DFT results

When Al on Ga's site next to Be on Ga's site in beta-Ga2O3 (C2/m) (charge 0, spin 1/2, on the Ga site with 4 O at a mean 1.84 Å and the Ga site with 6 O at a mean 2.00 Å, about C1 symmetry, nucleus: Be with 3 O at 1.60 to 1.65 Å, part of the defect, 2.01 Å from the atom with the most spin) is calculated with PBEsol on HSE06 geometries, the A<sub>iso</sub>(⁹Be) is 2.07 MHz, the ⁹Be dipolar HFC constant A<sub>dip</sub> (A∥ = A<sub>iso</sub> + 2A_dip) is -0.61 MHz, the quadrupole interaction constant eQV_zz/h for ⁹Be is 1.19 MHz and the Voronoi atomic spin population ρ is -0.007 electrons.

When the F–Be complex (F<sub>C</sub>–Be<sub>Si</sub>) in 4H-SiC (4H polytype, charge 0, spin 1/2, on the hexagonal site of Si and the quasi-cubic site of C, about C1 symmetry, nucleus: Be with 3 C at 1.79 to 1.80 Å, part of the defect, 3.58 Å from the atom with the most spin) is calculated with PBEsol on HSE06 geometries (remark: this charge is never the stable one), the A<sub>iso</sub>(⁹Be) is -0.54 MHz, the ⁹Be dipolar HFC constant A<sub>dip</sub> (A∥ = A<sub>iso</sub> + 2A_dip) is -0.43 MHz, the quadrupole interaction constant eQV_zz/h for ⁹Be is 2.16 MHz and the Voronoi atomic spin population ρ is 0.026 electrons.